Computed values

When a Cl$_{Te}$ center in cubic cadmium telluride is calculated with r2SCAN+rVV10 with HSE06 band edges (remark: further charges may be stable), the (+/0) defect level above the top of the valence band is 1.56 eV and the (+/0) defect level below the bottom of the conduction band is 0.01 eV. As measured, CdTe (F-43m) has a defect level below the conduction band of 27 meV (for Cl, donor, halogen on Te site, electron trap depth, transient EBC) and a defect level below the conduction band of 27 meV (for Cl, donor, Cl on Te site, halogen-compensated semi-insulating, transient EBC drift mobility).

We ran HSE06 on the (Be$_{Ga}$ + P$_{N}$) complex in wurtzite gallium nitride (P6$_{3}$mc, #186) (remark: Be_Ga–P_N can rearrange into a lower defect) and found that its binding energy E$_{b}$ for Fermi energy at mid-gap (positive if bound) is 0.41 eV, its binding energy E$_{b}$ for Fermi energy at the conduction band edge (positive if bound) is 0.41 eV and its binding energy E$_{b}$ for neutral pair from neutral constituents (positive if bound) is 1.15 eV.

We ran HSE06 on the (010) surface of Ca2MgSb2 (Cmc21) (ending in Ca over Sb, from the bulk band edges) and found that its IP is 2.94 eV.

When the GaMo$_{4}$Te$_{4}$Se$_{4}$ (311) surface (F$\bar{4}$3m, #216) (outermost layer Mo, subsurface 2 Se and Mo, from the bulk band edges) is calculated with r²SCAN, the IP is 4.26 eV.